ScTiRh2 in P4/mmm, #123 / r2SCAN / interband part of Im ε(ω) at a photon energy of 0.5 eV 50 / interband part of Im ε(ω) at a photon energy of 0.75 eV 31 / interband part of Im ε(ω) at a photon energy of 1 eV 22 / interband part of Im ε(ω) at a photon energy of 1.25 eV 19 / interband part of Im ε(ω) at a photon energy of 1.5 eV 20 / interband part of Im ε(ω) at a photon energy of 2 eV 14
ScPd5Pt6 in Immm, #71 / r2SCAN / interband part of Im ε(ω) at a photon energy of 0.5 eV 135 / interband part of Im ε(ω) at a photon energy of 0.75 eV 82 / interband part of Im ε(ω) at a photon energy of 1 eV 58 / interband part of Im ε(ω) at a photon energy of 1.25 eV 47 / interband part of Im ε(ω) at a photon energy of 1.5 eV 35 / interband part of Im ε(ω) at a photon energy of 2 eV 20
LiMn3S4F2 in P-3m1, #164 / r2SCAN + SOC / magnetic anisotropy constant K -0.35 MJ/m³ / magnetocrystalline anisotropy (MCA) -0.11 meV per magnetic atom / spin magnetisation 0.88 T
W5Mn in Cmmm / r2SCAN / avg. spin mag. moment per Mn (own + induced) 2.08 μB
FePt3 in Cmmm, #65 / r2SCAN / on-site magnetic moment m_Fe 3.44 μB; vs measured: FePt3 (Cu3Au type, Pm-3m): ordered moment 3.3 μB (for Fe, atomically ordered, neutron diffraction)
Tm3Os in Pnma, #62 / r2SCAN / formation enthalpy -0.35 eV per atom
InS in P63/mmc, #194 / r2SCAN+rVV10 / average In Bader charge 0.89 e / average S Bader charge -0.89 e
Y3Pt2Al3 in Pnma, #62 / r2SCAN / V/N 21.3 Å³/atom